Task: estimate the PBEsol+SOC result for LaCoPtSi2 [P4/nmm, no. 129].
Answer: magnetic moment per atom 0.10 μB per atom

Q: What does HSE03 give for HfMn2Hg3 [P4/mmm, no. 123]?
A: The magnetic moment per atom is 0.00 μB per atom.

Q: What does r2SCAN give for HfTi2CrC4 [C2/m]?
A: The magnetic moment per atom is 0.23 μB per atom.

Task: estimate the PBEsol result for MnFeGe2 [P4/mmm] (on the lattice of MnFeSi2).
Answer: magnetic moment per atom 0.11 μB per atom